Simulation summary

Task: estimate the r²SCAN result for tetragonal Y4Ga2O(112) (I4/mmm).
Answer: E_surf 1.10 J/m²

Q: What does HSE06 give for monoclinic BaIn2P2 (P2_1/m)?
A: The calculated bandgap is 0.91 eV.